Simulation summary

| crystal | symmetry | case | theory | mean voltage of taking out all its Na [V] |
|---|---|---|---|---|
| Na₃V₅O₁₂ | #2 | element: Na | r2SCAN+U | 3.78 |
| NaV₄O₈ | #82 | element: Na | DFT-r2SCAN | 2.89 |